Crystal & Symmetry & Case & Method & Remark & Result \\
\hline
Ge(100) 2×1 with each dimer SH-capped on one atom and H-capped on the other, the SH-capped atoms all on the same side of the row & - & etch step (*Ge)2(*GeH)Ge(SH) + HF(g) + HF(g) → (*Ge)(*GeH)GeF(SH) + *GeH + HF(g) (HF breaking the Ge-Ge back bond, with a second HF as the proton's relay), initial-state site: d(Ge–S) = 2.26 Å, d(Ge–Ge) = 2.45, 2.46, 2.50 Å, cell area 1.28 nm² & transition-state theory on RPBE//r²SCAN+rVV10 & r2SCAN+rVV10 missed its lab check on barriers & log10 of the rate coefficient in s⁻¹ for crossing the activation barrier from the adsorbed state, 25 °C -12.1 \\
Ga_Ta substitutional defect in amorphous TaB2 & - & avg. over sites & PBEsol on r²SCAN geometries & not checked against measurements; a learned potential made the glass; only 2 sites gave a value; sites were chosen for an easy hop of the host's atom & attractive interaction energy with a neighbouring Ta vacancy (negative if repulsive) 0.36 eV \\
initially clean α-Al2O3(0001) after 1:2 replacement of oxygen by chlorine (2.9 O nm⁻² replaced) & - & reaction O(surface) + 2 HCl(g) → 2 Cl(surface) + H2O(g), 1.37 nm² surface cell & rev-vdW-DF2//r²SCAN+rVV10 & not checked against measurements; a rebuilt layer, which a real surface needn't reach & mean reaction energy between zero coverage and this coverage -1.63 eV; average reaction energy from 0.7 per nm² to this coverage -1.61 eV \\
diamond (C) & - & Pt at a substitutional site, μ_tot(q = -1) = 3 μB, μ_tot(q = -2) = 2 μB & HISS & - & ΔQ in the one-dimensional configuration coordinate diagram (-1/-2) 1.49 amu^½ Å; peak atomic displacement for the -1/-2 charge-state pair 0.10 Å \\
clean Si(100) (p(2×2), buckled dimers) & - & one impact of a neutral 50 eV Ar atom, incident at 55° from the normal, on a line that passes 1.52 Å from Si 0.7 Å below the top and 1.34 Å from Si 1.4 Å below the top, slab at 0 K, depths below the host's highest atom, negative above it & r²SCAN molecular dynamics & one trajectory, not a mean & potential energy change at 26 fs 0.77 eV; potential energy change at 30.2 fs 2.37 eV; potential energy change at 48.4 fs 14.34 eV; potential energy change at 51.8 fs 22.29 eV; potential energy change at 98.7 fs 15.62 eV; potential energy change at 179.8 fs 19.92 eV \\
O2 interstitial in amorphous In-Zn oxide with a cation ratio of In:Zn = 2:1 & - & Fermi energy at the conduction band edge, relative to gaseous O2 & DFT-HSE06 & a learned potential made the glass; not checked against measurements, and a related check on crystals missed; without dispersion & standard deviation among sites neighboring voids of the formation energy of the defect with charge 0 0.34 eV \\
a-In-Zn-O (cation ratio In:Zn = 1:3) & - & Zn atom (bonded to 4 O; 2.49 Å from the defect) at interstitial H (charge -1; as a hydroxyl; nearest metals In at 2.5 Å, Zn at 2.5 Å, Zn at 2.6 Å, Zn at 2.6 Å and Zn at 2.7 Å) & LAK on r²SCAN geometries & such values missed their lab check; a learned potential made the glass; it may ionize in a larger cell; metals trap two of the electrons, and in HSE06 such forms are almost never as stable as charge +1; includes a lasting rearrangement of the glass & ⁶⁷Zn quadrupolar coupling constant C_Q -21.4 MHz \\
HfZrO4 & Pc & Ga on Hf's site next to W on Hf's site, an ordered alloy, in its lowest form at each charge & DFT-r2SCAN & the supercell may bias an open shell's anisotropy; not checked against measurements & lowest principal value of the force dipole tensor at defect charge q = 0 (positive when it dilates the crystal) -10.3 eV; intermediate eigenvalue of the elastic dipole tensor in charge state 0 (positive for lattice expansion) -8.6 eV; highest principal component of the elastic dipole tensor, P_max (charge state 0, positive for expansion of the host) -0.4 eV \\